According to PBE, ordered Zn0.5Cd0.5WO4 [P2, monoclinic] (+1.6% uniaxial strain along [100], other dimensions held) has an E_strain of 1.387 meV atom⁻¹ and a uniaxial stress (tension positive) of 2.646 GPa.

According to AM05, InBi [F-43m, cubic] (-2.4% biaxial strain in the (110) plane) has an E_strain of 7.843 meV atom⁻¹ and a mean in-plane stress (negative in compression) of -1.413 GPa.

According to PBE, SnSiGe [Cm, monoclinic] (+0.8% biaxial strain in the (100) plane) has an E_strain of 1.330 meV atom⁻¹ and a mean in-plane stress (negative in compression) of 1.001 GPa.

According to CHGNet 0.3.0 (machine-learned potential), Be3CdO4 [Pm, monoclinic] (+1.5% biaxial strain in the (001) plane) has an E_strain of 3.049 meV atom⁻¹ and a mean in-plane stress (negative in compression) of 3.364 GPa.

At the CHGNet 0.3.0 (machine-learned potential) level, Hf3NbO8 [Amm2, orthorhombic] (+2.25% biaxial strain in the (001) plane) shows an E_strain of 14.97 meV atom⁻¹ and a mean in-plane stress (negative in compression) of 9.575 GPa.

At the r2SCAN+rVV10 level, ordered Hf0.5Zr0.5SSe [P-3m1, trigonal] (+3% uniaxial strain along [1-100]) shows an E_strain of 8.135 meV atom⁻¹ and a uniaxial stress (tension positive) of 3.650 GPa.

At the LDA level, HfTiTaN3 [P-3m1] (+0.75% biaxial strain in the (0001) plane) (remark: doubtful) shows an E_strain of 1.828 meV atom⁻¹.

At the PBEsol level, In3GaPAs3 [Pm] (+2.4% biaxial strain in the (100) plane) shows an E_strain of 7.183 meV atom⁻¹ and a mean in-plane stress (negative in compression) of 1.829 GPa.